Computed values

PdYAs$_2$ in P4/nmm by HSE06 => calculated band gap 0.00 eV
AlFeLa$_2$Se$_6$ in Fm$\bar{3}$m by AM05 => calculated band gap 0.00 eV
Ag$_4$Cl$_2$IBr in C2 by r2SCAN0 => calculated band gap 3.49 eV
PbCd$_4$Te$_5$ in R$\bar{3}$m by HISS => calculated band gap 0.00 eV
strontium peroxide in C2/c, sheared by +0.75% between the [010] and [001] axes by MS-B86bl => calculated band gap 3.69 eV
SnLi$_8$GeO$_8$ in Amm2, sheared by +4.5% between the [010] and [001] axes by evGW@r2SCAN => calculated band gap 6.79 eV
famatinite Cu$_3$SbS$_4$ in I$\bar{4}$2m by PBEsol+D3 => calculated band gap 0.00 eV [experiment: band gap 0.74 eV (famatinite, 298 K)]
Pt$_3$SnS$_4$Se$_4$ in P3m1, at 0.5 GPa by HSE06+D3(BJ) => calculated band gap 0.33 eV
CoRu$_3$WSi$_5$ in P4mm by HSE06 => calculated band gap 0.00 eV
Au$_2$BaGeS$_2$Se$_2$ in P2$_1$2$_1$2, in the unit cell of SrAu$_2$GeS$_2$Se$_2$ by HSE06 => calculated band gap 1.84 eV
AlScLa$_2$O$_6$ in R$\bar{3}$ by HSE06 => calculated band gap 6.19 eV
IrFeNi$_6$ in P$\bar{3}$m1 by r²SCAN => calculated band gap 0.00 eV